Simulation summary

Q: What does DFT (PBEsol) give for PRbS₃ (No. 71)?
A: The calculated bandgap is 1.61 eV.